Simulation summary

We ran rev-vdW-DF2 on Hf(OMe)4 adsorbed on bare Co(0001) (adsorbed without dissociation, 0.68/nm²) and found that its d_min(Hf_ads-Co_surf) is 2.56 Å.